DFT results

Within r2SCAN, Li60AuNb11O60 (P2/m) is found to have a volumetric mass density of 3.38 g cm⁻³, an energy relative to competing phases of 16 meV/atom and a cohesive energy (E_coh) of 4.93 eV atom⁻¹.
BiGa₄AgRh₂Ni₃ (P4/nmm, No. 129) was studied in r2SCAN, where its volumetric mass density equals 10.16 g cm⁻³, its energy relative to competing phases equals 93 meV/atom, its cohesive energy (E_coh) equals 4.10 eV atom⁻¹ and its DOS at E_F equals 0.43 per eV per atom.
Within r2SCAN, lithium niobite (P6̄m2, No. 187) is found to have a volumetric mass density of 5.69 g cm⁻³, an energy relative to competing phases of 28 meV/atom and a cohesive energy (E_coh) of 6.00 eV atom⁻¹.
Within r²SCAN+U, TiV₂O₆H₂ (Pnma, No. 62) is found to have a volumetric mass density of 3.95 g cm⁻³ and an energy relative to competing phases of 14 meV/atom.
Within r2SCAN, YB₂C₂ (Pbam, No. 55) is found to have a volumetric mass density of 4.25 g cm⁻³, an energy relative to competing phases of 33 meV/atom, a cohesive energy (E_coh) of 6.85 eV atom⁻¹ and a DOS at E_F of 0.19 per eV per atom.
Within r²SCAN+U+rVV10, Cu11O12 (P-1) is found to have a volumetric mass density of 6.11 g cm⁻³, an energy relative to competing phases of 50 meV/atom and a DOS at E_F of 0.10 per eV per atom.
Within r²SCAN+U, MoO₅As (P4/n, No. 85) is found to have a volumetric mass density of 4.85 g cm⁻³ and an energy relative to competing phases of -22 meV/atom.
Within r2SCAN, Sn₂TaZr₂C₂ (R3̄m, No. 166) is found to have a volumetric mass density of 8.80 g cm⁻³, a cohesive energy (E_coh) of 6.48 eV atom⁻¹ and a DOS at E_F of 0.292 per eV per atom.
ScZr5N4 (C2/m) was studied in r2SCAN, where its volumetric mass density equals 6.38 g cm⁻³, its energy relative to competing phases equals 66 meV/atom, its cohesive energy (E_coh) equals 6.77 eV atom⁻¹ and its DOS at E_F equals 0.39 per eV per atom.
HfAgCsTe₃ (P2₁/m, No. 11) was studied in r²SCAN+rVV10, where its volumetric mass density equals 6.58 g cm⁻³, its energy relative to competing phases equals -3 meV/atom and its cohesive energy (E_coh) equals 3.95 eV atom⁻¹.
AlSbSiO6 (P42nm) was studied in r2SCAN, where its volumetric mass density equals 5.40 g cm⁻³, its energy relative to competing phases equals 65 meV/atom and its cohesive energy (E_coh) equals 5.58 eV atom⁻¹.
AgNaCO₃ (Ibca, No. 73) was studied in r2SCAN, where its volumetric mass density equals 4.22 g cm⁻³ and its cohesive energy (E_coh) equals 4.71 eV atom⁻¹.
Within r2SCAN, ReVCo₂Cs₄N₇ (P1̄, No. 2) is found to have a volumetric mass density of 5.38 g cm⁻³, an energy relative to competing phases of 102 meV/atom and a cohesive energy (E_coh) of 4.26 eV atom⁻¹.
Ac₂AsP (R3̄m, No. 166) was studied in r²SCAN+rVV10, where its volumetric mass density equals 7.25 g cm⁻³, its energy relative to competing phases equals 2 meV/atom and its cohesive energy (E_coh) equals 5.33 eV atom⁻¹.
Nb2W3Ir (P4/mmm) was studied in r2SCAN, where its volumetric mass density equals 15.77 g cm⁻³, its energy relative to competing phases equals 111 meV/atom, its cohesive energy (E_coh) equals 7.47 eV atom⁻¹ and its DOS at E_F equals 0.56 per eV per atom.
Co₃LaKGe₃ (P4/nmm, No. 129) was studied in r²SCAN+rVV10, where its volumetric mass density equals 6.25 g cm⁻³, its energy relative to competing phases equals 74 meV/atom, its cohesive energy (E_coh) equals 4.38 eV atom⁻¹ and its DOS at E_F equals 0.48 per eV per atom.